First-principles data

With ωB97X-D3(BJ), we obtain for gaseous Co(acac)(C2H4) (name: (acetylacetonato)(ethylene)cobalt) a net Hirshfeld charge on the Co atom of 0.29 e, a stockholder (Hirshfeld) charge of the coordinated acetylacetonate of -0.26 e, a Hirshfeld charge of the ethene ligand of -0.03 e, a Hirshfeld spin on Co of 2.04, a Hirshfeld spin population on the acac ligand of 0.07 and a stockholder spin population of the C2H4 ligand of -0.11.